Calculated properties

When Mo3ReS6Se2 (P3m1) (ε_biax = +3% in the (0001) plane) is calculated with PBE+D3(BJ), the a is 3.255 angstrom, the lattice parameter c is 24.06 angstrom, the mass per unit volume is 6.200 g cm⁻³, the mean nearest-neighbor separation is 2.433 angstrom, the shortest S–neighbor distance in the first coordination shell is 2.374 angstrom and the longest S–neighbour distance in the first coordination sphere is 2.424 angstrom.
We ran PET-MAD-S 1.6 (machine-learned potential) on W2MoHfSi5 (Cm) and found that its bulk modulus B is 195 GPa.
When Cd5S4Se (Cm) is calculated with PET-OMat-S (machine-learned potential) (remark: without LO-TO splitting), the highest-frequency Γ mode without LO–TO splitting is 276 1/cm.
When Cs2Pb2I3Br3 (Pmm2) is calculated with DFT (PBEsol), the volume is 44.8 A^3/atom.
We ran DFT (PBE) on WMoO6 (P21/m) (+3% biaxial (001) strain at constant perpendicular cell length) and found that its direction-averaged in-plane stress σip (positive for tension) is 10.12 GPa.
When MgCdTe2 (P3m1) ([11-20] axis strained uniaxially by +1.5%) is calculated with DFT-LDA, the average lateral strain is -0.537 %.
We ran DFT (r2SCAN) on In2GaSb3 (Imm2) and found that its Voigt–Reuss–Hill shear modulus is 25.44 GPa, its Young's modulus E in the Hill approximation is 64.42 GPa, its Poisson's ratio (Hill) is 0.266, its estimated Vickers hardness (empirical correlation) is 3.841 GPa, its isotropic aggregate VP is 3.784 km s⁻¹ and its aggregate shear-wave velocity VS is 2.136 km s⁻¹.
We ran GFN1-xTB (tight binding) on rutile RuO2 (at a pressure of 9 GPa) (remark: without LO-TO splitting) and found that its highest-frequency Γ mode without LO–TO splitting is 594 1/cm. In experiments on RuO2 (rutile, P42/mnm) at ambient pressure, the highest zone-centre phonon is 716 cm⁻¹ (single crystal, B2g, highest of Raman-active modes only, Raman scattering).
We ran DFT (PBE) on HfNbO4 (P-4m2) and found that its a is 3.578 angstrom, its lattice parameter c is 5.147 angstrom, its mass per unit volume is 8.451 g cm⁻³, its mean nearest-neighbor separation is 2.051 angstrom, its shortest Hf–neighbor distance in the first coordination shell is 2.061 angstrom and its longest Hf–neighbour distance in the first coordination sphere is 2.061 angstrom.
We ran DFT (PBE) on TiAl (P-6m2) (ε_biax = +1% in the (0001) plane) and found that its volume is 16.9 A^3/atom.
We ran DFT-LDA on SrTiO2Se (Pmm2) (at a pressure of 7.5 GPa) and found that its longest O–neighbour distance in the first coordination sphere is 1.916 angstrom and its (V − V0)/V0 is -9.026 %.
When Ce2ZrSe6 (P-3m1) is calculated with SevenNet-0 (machine-learned potential) (remark: doubtful: it relaxed to a cell whose proportions differ from the given one's by over 8%), the stiffness matrix element C44 is 20.35 GPa, the Poisson's ratio (Hill) is 0.376, the isotropic aggregate VP is 3.624 km s⁻¹, the aggregate shear-wave velocity VS is 1.614 km s⁻¹ and the ΘD (elastic) is 182.1 K.